Simulation summary

crystal & case & functional & Si-site substitutional solution enthalpy of Pb [eV] & E$_{sol}$(Pb_Si) at the solubility limit [eV] & relaxation volume of Pb on the Si site [Å³] \\
\hline
orthorhombic palladium monosilicide & dilute Pb solute & DFT (LDA) & 1.36 & 1.36 & 11.6 \\